DFT results

| Formula | Symmetry | System | Method | Result |
|---|---|---|---|---|
| Co$_2$Pt$_3$Ni | P$\bar{3}$m1 | (0001) surface, 19.3 Å film | r²SCAN | surface formation energy 1.18 J/m² |
| Ti$_2$Rh | I4/mmm | Ru dopant on a Rh site, 1 in 9 | PBEsol | DOS near E$_F$ (about ±0.4 eV) 0.663 states/eV per atom |